Fe1 Ga1 Nb1 Ni1 (F-43m), neutral vacant Ga site (Va_Ga), 32-atom cell / r²SCAN / density of states within about 0.4 eV of the Fermi level 0.570 states/eV per atom / spin polarisation near the Fermi level 8.70 % / net spin moment of the cell 13.11 μB / largest spin moment on one atom 1.567 μB